compound	space group	system	functional	remark	result
amorphous InGaZnO_x (In/Ga/Zn molar ratio 1/2/1)	-	In atom (bonded to 5 O; 2.61 Å from the defect) at interstitial H (charge +1; as a hydroxyl; nearest metals Zn at 2.4 Å, Ga at 2.4 Å, In at 2.6 Å, In at 2.6 Å and In at 2.7 Å)	DFT (r2SCAN)	not checked against measurements; a learned potential made the glass; without the cell's charged background, about 0.2 eV higher per unit of positive charge; with the core hole its sign may differ	initial-state In 1s core-level shift (CLS) from the mean In binding energy in the defect-free film 0.42 eV; initial-state ΔBE(In 1s) vs. the same atom without the defect 0.28 eV
monoclinic hafnium(IV) oxide	P2<sub>1</sub>/c	defect pair of a H interstitial defect and Ca substituting for Hf (H<sub>i</sub>–Ca<sub>Hf</sub>), net spin 1 μB at charge 0 and 0 μB at charge -1	HSE06 + one-dimensional multiphonon theory	one charge is never the lowest (negative U); the host also self-traps holes; from an extrapolated curve; near or past the s-wave limit, so it only shows fast capture; such values missed their lab check badly, and real capture can be far faster	hole capture cross section by direct multiphonon emission at 300 K for the defect in charge state -1 1e-13 cm²; hole capture cross section by direct multiphonon emission at 150 K for the defect in charge state -1 9.8e-14 cm²; hole capture cross section by direct multiphonon emission at 450 K for the defect in charge state -1 1e-13 cm²; direct multiphonon hole capture coefficient at 300 K for the defect in charge state -1 6.9e-07 cm³/s; E<sub>a</sub>(σ<sub>p</sub>) near 300 K, q = -1 before capture 0.00 eV
fluorinated (-111) facet of m-HfO<sub>2</sub> carrying 18.3 F per square nanometre	-	reaction Hf* + 4 F* + Hacnac(g) → Hf vacancy + HfF3(acnac)(g) + HF(g) (acnac = 4-iminopent-2-en-2-olate) at a top Hf atom (originally bonded to 6 F; already out on the surface, 6.3 Å from its lattice site), in a rebuilt form of the surface, 1.31 nm² cell	ωB97M-V//r2SCAN+rVV10	r2SCAN+rVV10 missed its lab check on which materials etch; the surface has many rebuilt forms, and lower ones may exist; the surface is metastable, as it has a lower form	overall reaction energy per atom removed 2.28 eV
polar Pca2₁ phase of HfO<sub>2</sub> with 3.12 cat.% Mg and 3.12 cat.% Mo	-	stress-free, one quasi-random Hf30MgMoO64 cell, uniform polarization reversal through the tetragonal structure	HSE06 on r2SCAN+rVV10 geometries	-	calculated electronic band gap (at the transition state) 3.47 eV
rupture of the Si-O bond in the BSG cluster model Si(OH)<sub>3</sub>-OB(OH)<sub>2</sub> by 2HF (aq)	-	3 further explicit waters, etchant at 1 mol/L, its parts already together, an alternative to the lowest path found, associative path	LC-ωPBE-D3(BJ)/SMD//B3LYP-D4	this method missed its lab check	overall free-energy barrier ΔG‡ (25 °C, largest climb from the reactants or any earlier minimum) 61.8 kJ/mol
O diffusion along the Σ7 (21-30)[0001] symmetric tilt grain boundary in hcp Ru	-	-	DFT (PBEsol)	the same calculation in r2SCAN missed its lab check	[0001] diffusion activation energy, migration plus any defect formation 0.76 eV; [4-510] diffusion activation energy, migration plus any defect formation 2.52 eV; minimum activation energy over directions, referenced to bulk diffusion -0.27 eV; activation energy in the easiest direction minus the bulk value, plus the segregation energy -2.46 eV
gas-phase ion-pair formation e⁻ + NiCl2(NHMe2) → NiCl2⁻ + HNMe2⁺ + e⁻	-	-	CCSD(T)//ωB97X-D3(BJ)	not checked against measurements	0 K thermochemical limit for the reaction 6.82 eV
indium monophosphide (InP)	-	Bi substituting for In (BiIn), net spin 1 μB at charge +1 and 0 μB at charge 0	DD-r2SCAN	such values missed their lab check	emission bandwidth at 0 K for electron capture by a center of charge +1 0.15 eV; emission bandwidth at 0 K for hole capture by a center of charge 0 0.14 eV
a-InGaZnO<sub>4</sub> obtained at a quenching rate of 3 K ps⁻¹	-	O atom (neighbours Ga at 1.87 Å (which has 4 O), Zn at 1.99 Å (5 O), In at 2.22 Å (6 O), In at 2.29 Å (6 O)), defect-free, quenched sample 8, 1 eV broadening, energy scale calibrated to ZnO's measured peak	LAK with a full core hole on r2SCAN geometries	not checked against measurements; a learned potential made the glass	σ<sub>peak</sub> (O K-edge absorption, 1st of 4 peaks) 1.04 Mb; σ<sub>peak</sub> (O K-edge, 2nd of 4 peaks) 1.01 Mb; oxygen K-edge X-ray absorption cross section at peak 3 of 4 0.46 Mb; peak absorption cross section σ<sub>peak</sub> at the oxygen K edge (4th peak out of 4) 0.42 Mb
MeOH adsorbed on fluorinated rutile GeO2(110), with 5.6 terminal F and 5.6 bridging F per nm²	-	coverage 0.93 per nm², intact	rev-vdW-DF2//r2SCAN+rVV10	not checked against measurements; the gap nearly closes, so it's sensitive to the cell and method; depends on the slab's thickness	E<sub>ads</sub> (negative for stable adsorption) -0.39 eV
gaseous HfCp(NMe2)2	-	name: (cyclopentadienyl)bis(dimethylamido)hafnium	binary-encounter-Bethe (BEB) theory on G0W0 levels//ωB97X-D3(BJ)	not checked against measurements	peak value of the total electron ionisation cross-section Q<sub>ion</sub> 36.0 Å²; electron kinetic energy at the ionisation cross-section peak (E<sub>peak</sub>) 69 eV
second intermediate in Si–N bond cleavage of SiF<sub>3</sub>-NHBH<sub>2</sub> (SiBN cluster model) by H<sub>3</sub>PO<sub>4</sub> in water	-	3 further explicit waters, etchant at 1 mol/L, associative path; at this point: adduct	ωB97M-V/SMD//B3LYP-D4	-	WBI(Si–N_leaving) 0.36; charge of the central Si in Knizia's intrinsic atomic orbital scheme 2.04 e; IAO atomic charge on the departing N atom -0.83 e; Si-O WBO (newly formed bond) 0.67
one N atom on free-standing graphene with a four-atom hole (one C and its three neighbours)	-	-	r2SCAN+rVV10	r2SCAN+rVV10 missed the one such barrier measured; the atom falls into the opening, which then holds it; a hop in from further out wasn't calculated; leaving the opening costs more	activation energy for crossing the sheet from the site where it lands 0.00 eV
fluorinated β-Ga<sub>2</sub>O<sub>3</sub>(010) after reconstruction, featuring terminal and bridging F, where each of 2.2 O per nm² is replaced by 2 F	-	1.37 nm² cell	rev-vdW-DF2//r2SCAN+rVV10	a rebuilt layer, which a real surface needn't reach	ΔE<sub>vac</sub> vs. the unmodified surface (referenced to the potential deep in the slab) -0.17 eV
β-Si3N4(0001) with 6.0 NH2 and 6.0 NH per nm²	-	band of the N-H stretch of hydrogen-bonded NH2 bonded to Hf and Si (the higher in wavenumber of 2 such; one mode per cell) at the reacting site after the step N-HfCl3* + NH3 → N-HfCl2(NH2)* + HCl (earlier: HfCl4 binds at N-H and loses Cl as HCl), 1.5 nm² cell	rev-vdW-DF2	such values missed their lab check in r2SCAN+rVV10; the product may have lower forms	harm. freq. 3247 cm⁻¹
polar orthorhombic (Pca21) ZrO2 with Lu on 6.25% of the cation sites and compensating vacancies on 1.56% of the O sites	-	(001) film at +2% biaxial strain, one quasi-random Zr30Lu2O63 cell, uniform polarization reversal with oxygen crossing the cation planes, through Pbcm	DFT (PBEsol)	the same calculation in r2SCAN+rVV10 missed its lab check; real films switch at far lower fields	intrinsic coercive field from the maximum slope of the switching path, forward 15.2 MV/cm; intrinsic coercive field from the maximum slope of the switching path, backward 14.7 MV/cm
bare cubic TaN(100), distorted	-	reaction H2 → H* + H* (dissociative adsorption), 1.54 nm² cell	rev-vdW-DF2//r2SCAN+rVV10	r2SCAN+rVV10 missed its lab check on barriers; its electronic state is in doubt; other bonds change too; the ideal slab's distortion is peculiar to this cell	activation barrier relative to the adsorbed state 0.38 eV; TS energy vs. separated reactants 0.28 eV; backward reaction barrier 1.19 eV; overall reaction barrier, maximum energy rise from any state to a subsequent state 0.38 eV
hydroxylated α-Al<sub>2</sub>O<sub>3</sub>(0001) termination with 15.3 μ-OH/nm²	-	Al atom (in AlBr; bonded to Br, and to 3 O of the surface) of the adsorbed product of the step O-H* + O-AlBr2* → (O)2AlBr* + HBr (earlier: AlBr3 monomer binds at O-H and loses Br as HBr), coverage 0.73 per nm²	r2SCAN+rVV10	the product may have lower forms	Al–Br bond length 2.30 angstrom; min. Al-O bond length (to surface) 1.72 angstrom; maximum bond length r<sub>max</sub>(Al–O_surf) 1.84 angstrom; height above the topmost non-hydrogen atom of the adsorbate-free surface 0.6 angstrom
decomposition of surface-bound BHF<sub>2</sub> to surface-bound BF<sub>2</sub> and hydrogen adatom on Ir(100)	-	-	harmonic transition-state theory on r2SCAN+rVV10//rev-vdW-DF2	the same calculation in rev-vdW-DF2 missed its lab check on barriers; no saddle, as the path falls straight to the products; a reactant or product has no intact minimum	log10 k<sub>b</sub> (s⁻¹ per site, unit coverages) at 300 °C -2.6
bare TiN(100)	-	C atom (bonded to 3 H, and to Ti of the surface) of intact adsorbed CH3, coverage 0.86 per nm²	r2SCAN ΔSCF on r2SCAN+rVV10 geometries	its lab check passed, but had no case like this; the hole is probably overscreened in this small cell	E<sub>B</sub>(C 1s) (E<sub>F</sub> = 0, calibrated to one experimental line) 283.18 eV
amorphous SiO<sub>2</sub> structure of typical density obtained via bond-switching moves	-	reaction Si-O + HBr → Si-Br + H-O of one molecule with one Si-O bond, at one 1.6 Å bond picked as typical, with the attacked Si bonded to 4 O, and the leaving O to 2 Si at an angle of 147° to the bond	r2SCAN+rVV10	the glass is a bond-switching model	change in zero-point energy on forming the prereaction complex from the gas-phase molecule and the empty glass 0.05 eV
RuAl/Hf<sub>0.5</sub>Zr<sub>0.5</sub>O<sub>2</sub>/RuAl capacitor (polar Pca2_1 (001) film, (110) electrodes, short-circuited)	-	8 cation planes thick, ordered alloy, CsCl-type RuAl strained to fit the film, abrupt single-domain model, polarization counted from cubic fluorite, with 1/2 N added for each outermost cation at its top interface, polarized toward the top interface, planes counted from the interface that the polarization points away from	r2SCAN+rVV10	not checked against measurements	Fermi-level density of states of cation layer 1 0.069 per eV per cation; Fermi-level density of states of cation layer 2 0.0038 per eV per cation; Fermi-level density of states of cation layer 3 0.00029 per eV per cation; Fermi-level density of states of cation layer 4 2.4e-05 per eV per cation; Fermi-level density of states of cation layer 5 2.5e-05 per eV per cation; Fermi-level density of states of cation layer 6 0.00029 per eV per cation
reactant complex of the gas-phase ligand exchange AlH(CH3)2 + Si(CH3)3(N(CH3)2) → AlH(N(CH3)2)(CH3) + Si(CH3)4	-	singlet	r2SCAN-D4//ωB97X-D3(BJ)	not checked against measurements	H<sub>rel</sub> (298 K, separated reactants as zero) -109.0 kJ/mol
Nb<sub>4</sub>N<sub>3</sub>	I4/mmm	Bi substituting for N (BiN), the lowest of the inequivalent sites	RPBE on r2SCAN geometries	not checked against measurements	defect formation energy of dissolved Bi, chemical potentials set by bulk Bi and N<sub>2</sub> 10.30 eV
IrAl	Pm-3m	Rh migration by the vacancy mechanism, on Ir's site, paired with a vacancy of Ir	DFT (r2SCAN)	-	Bader charge on Rh in the most stable configuration -1.68 e; m_Rh, lowest-energy state 0 μ_B; defect-induced volume change upon relaxation, lowest-energy state -6.0 Å3; nearest rhodium-aluminum separation in the lowest-energy state 2.58 angstrom; nearest rhodium-iridium separation in the lowest-energy state 2.99 angstrom
Si(110), with one H on each top Si atom	-	etch step (*Si)(*SiH)2SiH + H(g) → Si-H-Si, with the radical bridging the two atoms whose bond has parted (H• breaking the Si-Si chain bond), 1.25 nm² cell	r2SCAN+rVV10	-	ΔE<sub>ZPE</sub> for forming the product from the separated reactants 0.10 eV
orthorhombic (oIII, Pca2_1) Hf<sub>0.5</sub>Zr<sub>0.5</sub>O<sub>2</sub> with 1.56% of its oxygen sites left vacant without charge compensation	-	(001) film at 0% biaxial strain, one quasi-random Hf16Zr16O63 cell, uniform polarization reversal with oxygen crossing the cation planes, through Pbcm	DFT (LDA)	the same calculation in r2SCAN+rVV10 missed its lab check; real films switch at far lower fields	intrinsic coercive field from the maximum slope of the switching path, forward 16.4 MV/cm; intrinsic coercive field from the maximum slope of the switching path, backward 16.3 MV/cm
yttrium-doped HfO<sub>2</sub> in the polar Pca2_1 phase, Y on 6.25% of cation sites with compensating V_O on 1.56% of O sites	-	(111) film at 0% biaxial strain, one quasi-random Hf30Y2O63 cell, uniform polarization reversal with the polar and spacer layers swapping roles	DFT (r2SCAN)	not checked against measurements	polarisation switching barrier 64.8 meV per formula unit; energy difference between the reversed and initial states at fixed dopant positions 15.9 meV per formula unit; spontaneous polarization P<sub>s</sub> (half the switched charge along c) 47.1 μC cm⁻²
amorphous InGaZnO_x (In/Ga/Zn molar ratio 4/1/1)	-	In atom (with a share of the trapped electrons; neighbours O at 2.19, 2.22, 2.38 and 2.50 Å; nearest metal Ga at 2.70 Å; 1.72 Å from the defect) at an O vacancy holding one H (charge -1; as H on metal; the missing O was bonded to 2 In, 1 Ga and 1 Zn; nearest metals In at 1.7 Å, Ga at 1.8 Å, Zn at 2.3 Å, In at 2.5 Å and Zn at 3.8 Å)	DFT (r2SCAN)	such values missed their lab check, which had only other elements; a learned potential made the glass; metals trap two of the electrons, and in HSE06 such forms are almost never as stable as charge +1	quadrupole coupling constant C_Q of ¹¹⁵In -228 MHz; electric field gradient asymmetry parameter 0.53
vacant O site with 2 N occupying 2 adjacent O sites, near the amorphous HfO<sub>2</sub>/amorphous SiO<sub>2</sub> interface	-	1.2 Å into the amorphous HfO2 from interface 1	hybrid DFT (HSE06)	one site in one model; a nearby site is lower; a lower state of another sort isn't counted; a lower structure may be missing; not checked against measurements	reaction energy for passivation with N<sub>2</sub> and O<sub>2</sub> molecules as sources and sinks of atoms (negative if exothermic), E<sub>F</sub> at mid-gap of amorphous HfO<sub>2</sub> 7.18 eV
structurally amorphous Ti<sub>72</sub>N<sub>18</sub>O<sub>10</sub>	-	melt-quenched	LDA on PBEsol geometries	a learned potential made the glass	total DOS per atom at the Fermi energy 0.88 states/(eV atom)
amorphous In-Ga oxide (In:Ga = 1:5)	-	Ga atom (neighbours O at 1.84, 1.85 and 1.89 Å; H at 1.57 Å; nearest metal Ga at 2.95 Å; 1.57 Å from the defect) at an O vacancy holding one H (charge -1; as H on metal; the missing O was bonded to 3 Ga; nearest metals Ga at 1.4 Å, Ga at 1.9 Å, Ga at 2.0 Å, Ga at 3.2 Å and Ga at 3.5 Å)	DFT (r2SCAN)	not checked against measurements; a learned potential made the glass; metals trap two of the electrons, and in HSE06 such forms are almost never as stable as charge +1; without the cell's charged background, about 0.2 eV higher per unit of positive charge; with the core hole its sign may differ	initial-state Ga 1s core-level shift (CLS) from the mean Ga binding energy in the defect-free film -0.22 eV; initial-state ΔBE(Ga 1s) vs. the same atom without the defect -0.13 eV